## [MoO2(C2H4NO2)(OH)(H2O)] species in an aqueous medium, octahedral, singlet, ligand bound by 1 O on N and 1 carbonyl O, protonated at amide N; ligand, in any protonation state: acetohydroxamate
B3LYP-D4/C-PCM with 12 explicit outer waters results
count of accepted hydrogen bonds from outer-sphere water: 5

## [WO(C3H4O3)(OH)2(H2O)] species in an aqueous medium, octahedral, singlet, ligand bound by 1 alcohol O and 1 carboxyl O; ligand, in any protonation state: L-lactate
B3LYP-D4/C-PCM with 12 explicit outer waters results
count of accepted hydrogen bonds from outer-sphere water: 5